DFT results

monoclinic Ta-Mo compound TaMo5 (#10) (-1% uniaxial deformation along [100]) was studied in CHGNet 0.3.0 (machine-learned potential), where its V/N equals 16.2 A^3/atom.